First-principles data

| compound | symmetry | functional | formation enthalpy [eV per atom] |
|---|---|---|---|
| Sr4Zn2Sn3N8 | P-3m1, #164 | DFT-r2SCAN | -0.41 |